DFT results

CFe2Mn3Si (space group Fd-3m)
functional: r2SCAN
net magnetic moment: 0.0 μB/atom

As4Ba2La2Ni (space group Fd-3m)
functional: r2SCAN
largest atomic moment: 0.45 μB
magnetisation: 0.00 T
size of the spin polarisation at Fermi level: 0.00 %
lead of parallel spins over the best other order: -6 meV per magnetic atom

Na7GaCr10O20 (space group R3m)
functional: r2SCAN+U
largest atomic moment: 2.45 μB
magnetisation: 0.00 T
lead of parallel spins over the best other order: -27.4 meV per magnetic atom

NiSnTa (space group F-43m)
functional: the RPA on formation and cohesion (on r2SCAN's orbitals)
cohesive energy by the RPA: 5.34 eV per atom

Al2MgSe4 (space group R-3m)
functional: r2SCAN+rVV10
volume: 24 Å³/atom

CaPd2O2(SeO4) (space group P-1)
functional: r2SCAN
volume: 14 Å³/atom

CaIn2NiO5 (space group C2/m)
functional: r2SCAN+U
density: 6.33 g/cm³
energy above competing phases: 32 meV/atom

Li7Mn20O40 (space group Cm)
functional: r2SCANh
remark: the magnetic order is undecided
net magnetic moment: 0.2 μB/atom

V3Co2Si (space group Fd-3m)
functional: r2SCAN
net magnetic moment: 0.7 μB/atom

Cu2O4Sn (space group I41/amd)
functional: HSE06
largest atomic moment: 0.75 μB
magnetisation: 0.00 T
lead of parallel spins over the best other order: -10 meV per magnetic atom

rutile MoO2 (space group P42/mnm)
functional: r2SCAN+U
largest atomic moment: 1.24 μB
magnetisation: 0.67 T
size of the spin polarisation at Fermi level: 100 %

AuSeTa (space group Cc)
functional: r2SCAN+rVV10
density: 12.69 g/cm³
energy above competing phases: 62 meV/atom
cohesive energy: 5.41 eV/atom
states at Fermi level: 0.49 per eV per atom

Ni11IrTa6Te12 (space group Cm)
functional: r2SCAN+rVV10
formation energy: -0.4 eV/atom

CoMoNi2O6 (space group P-1)
functional: r2SCAN+U
density: 5.85 g/cm³
energy above competing phases: 64 meV/atom

CsH4LiMg (space group P-6)
functional: r2SCAN
formation energy: -0.3 eV/atom

BPaRu3(1 1 0) slab (space group Pm-3m)
functional: r2SCAN
surface energy: 2.6 J/m2